compound, system, method, remark, quadrupole coupling C_Q of ⁶⁷Zn [MHz], field-gradient asymmetry η
a-InGaZnO4 (cooling rate 270 K/ps), "Zn atom (bonded to 4 O at 1.89 to 2.15 Å), quenched structure 6, no defects", r2SCAN meta-GGA, such values missed their lab check; a learned potential made the glass, -29.4, 0.81